{"formula": "InGa₂AlP₄", "sg": "C2", "xc": "r²SCAN+D3(BJ)", "calculated energy gap [eV]": 1.95}